r2SCAN predicts that Y5Fe2Ag (space group I4/mcm) has an Y-4d N(EF) per eV per Y atom of 0.77, a Fe-3d N(EF) per eV per Fe atom of 0.44 and an Ag-4d N(EF) per eV per Ag atom of 0.038.
r2SCAN gives Y2Cu2Sb (space group P4/mbm) an Y-4d N(EF) per eV per Y atom of 0.81, a Cu-3d N(EF) per eV per Cu atom of 0.053, a Sb-5s N(EF) per eV per Sb atom of 0.015 and a Sb-5p N(EF) per eV per Sb atom of 0.089.
r2SCAN+rVV10 gives KAgHgBr5 (space group C2/c) an Ag-4d N(EF) per eV per Ag atom of 0.42, a Hg-5d N(EF) per eV per Hg atom of 0.036 and a Br-4p N(EF) per eV per Br atom of 0.26.
r2SCAN gives NaLiIrCl6 (space group P-31c) an Ir-5d N(EF) per eV per Ir atom of 1.44 and a Cl-3p N(EF) per eV per Cl atom of 0.20.
r2SCAN predicts that CrTh2N3 (space group Immm) has a Cr-3d N(EF) per eV per Cr atom of 0.15, a Th-6d N(EF) per eV per Th atom of 0.13, a Th-5f N(EF) per eV per Th atom of 0.094 and a N-2p N(EF) per eV per N atom of 0.024.
r2SCAN predicts that Hf4C2BiTe (space group P-6m2) has a Hf-5d N(EF) per eV per Hf atom of 0.38, a C-2p N(EF) per eV per C atom of 0.064, a Bi-6s N(EF) per eV per Bi atom of 0.017, a Bi-6p N(EF) per eV per Bi atom of 0.65, a Te-5s N(EF) per eV per Te atom of 0.006 and a Te-5p N(EF) per eV per Te atom of 0.050.
r2SCAN predicts that Nb3VRu (space group C2/m) has a Nb-4d N(EF) per eV per Nb atom of 0.52, a V-3d N(EF) per eV per V atom of 0.79 and a Ru-4d N(EF) per eV per Ru atom of 0.29.
r2SCAN gives Ca5C4S (space group Cm) a Ca-3d N(EF) per eV per Ca atom of 0.44, a C-2p N(EF) per eV per C atom of 0.20 and a S-3p N(EF) per eV per S atom of 0.034.
r2SCAN predicts that Zr4RuN2 (space group Cmcm) has a Zr-4d N(EF) per eV per Zr atom of 0.57, a Ru-4d N(EF) per eV per Ru atom of 0.47 and a N-2p N(EF) per eV per N atom of 0.092.
r2SCAN predicts that Ca2Ni3PtGe4 (space group P-4m2) has a Ca-3d N(EF) per eV per Ca atom of 0.31, a Ni-3d N(EF) per eV per Ni atom of 0.48, a Pt-5d N(EF) per eV per Pt atom of 0.37, a Ge-4s N(EF) per eV per Ge atom of 0.025 and a Ge-4p N(EF) per eV per Ge atom of 0.37.
r2SCAN gives Ca7Rh2Au2 (space group Imm2) a Ca-3d N(EF) per eV per Ca atom of 0.29, a Rh-4d N(EF) per eV per Rh atom of 0.19 and an Au-5d N(EF) per eV per Au atom of 0.025.
r2SCAN predicts that La3Pd20Ge6 (space group Fm-3m) has a La-5d N(EF) per eV per La atom of 0.45, a La-4f N(EF) per eV per La atom of 0.044, a Pd-4d N(EF) per eV per Pd atom of 0.21, a Ge-4s N(EF) per eV per Ge atom of 0.025 and a Ge-4p N(EF) per eV per Ge atom of 0.45.
r2SCAN predicts that MgZn3Al3 (space group P63/m) has a Zn-3d N(EF) per eV per Zn atom of 0.012 and an Al-3p N(EF) per eV per Al atom of 0.32.
r2SCAN predicts that Ta4V2Si3C3 (space group C2/c) has a Ta-5d N(EF) per eV per Ta atom of 0.50, a V-3d N(EF) per eV per V atom of 1.07, a Si-3p N(EF) per eV per Si atom of 0.23 and a C-2p N(EF) per eV per C atom of 0.079.
r2SCAN predicts that Ba2PdGa3Al4 (space group P-4m2) has a Ba-5d N(EF) per eV per Ba atom of 0.57, a Pd-4d N(EF) per eV per Pd atom of 0.26, a Ga-4s N(EF) per eV per Ga atom of 0.031, a Ga-4p N(EF) per eV per Ga atom of 0.28 and an Al-3p N(EF) per eV per Al atom of 0.43.
r2SCAN gives La2PdGe (space group Amm2) a La-5d N(EF) per eV per La atom of 0.27, a La-4f N(EF) per eV per La atom of 0.051, a Pd-4d N(EF) per eV per Pd atom of 0.081, a Ge-4s N(EF) per eV per Ge atom of 0.013 and a Ge-4p N(EF) per eV per Ge atom of 0.32.
r2SCAN gives UCr2Si2 (space group I4/mmm) a U-6d N(EF) per eV per U atom of 0.27, a U-5f N(EF) per eV per U atom of 2.74, a Cr-3d N(EF) per eV per Cr atom of 0.38 and a Si-3p N(EF) per eV per Si atom of 0.10.
r2SCAN gives Mg2TiGa (space group P4/mmm) a Ti-3d N(EF) per eV per Ti atom of 0.44, a Ga-4s N(EF) per eV per Ga atom of 0.007 and a Ga-4p N(EF) per eV per Ga atom of 0.26.
r2SCAN gives GdGa (space group Cmcm) a Gd-5d N(EF) per eV per Gd atom of 0.72, a Gd-4f N(EF) per eV per Gd atom of 0.037, a Ga-4s N(EF) per eV per Ga atom of 0.011 and a Ga-4p N(EF) per eV per Ga atom of 0.48.
r2SCAN predicts that NiPd4Cu5 (space group P4/mmm) has a Ni-3d N(EF) per eV per Ni atom of 1.99, a Pd-4d N(EF) per eV per Pd atom of 0.35 and a Cu-3d N(EF) per eV per Cu atom of 0.23.
r2SCAN gives Rh2Cm5O12 (space group C2/m) a Rh-4d N(EF) per eV per Rh atom of 0.90, a N_6d(EF) of curium in states/(eV·Cm atom) of 0.034, a N_5f(EF) of curium in states/(eV·Cm atom) of 0.37 and an O-2p N(EF) per eV per O atom of 0.23.
r2SCAN gives Ba2Mg6Zn (space group C2/m) a Ba-5d N(EF) per eV per Ba atom of 1.12 and a Zn-3d N(EF) per eV per Zn atom of 0.004.
r2SCAN gives ScIn2Sn (space group P4/mmm) a Sc-3d N(EF) per eV per Sc atom of 0.67, an In-5s N(EF) per eV per In atom of 0.087, an In-5p N(EF) per eV per In atom of 0.27, a Sn-5s N(EF) per eV per Sn atom of 0.091 and a Sn-5p N(EF) per eV per Sn atom of 0.24.
r2SCAN predicts that NiRhIr (space group I4mm) has a Ni-3d N(EF) per eV per Ni atom of 1.16, a Rh-4d N(EF) per eV per Rh atom of 1.03 and an Ir-5d N(EF) per eV per Ir atom of 1.22.